Simulation summary

| Formula | Symmetry | Case | Functional | Longest distance from P to its first shell of neighbours [Å] | Strain normal to the (001) plane [%] |
|---|---|---|---|---|---|
| Ga6AlPSb6 | Imm2 | -3% biaxial strain in the (001) plane | HSE06 | 2.448 | 2.569 |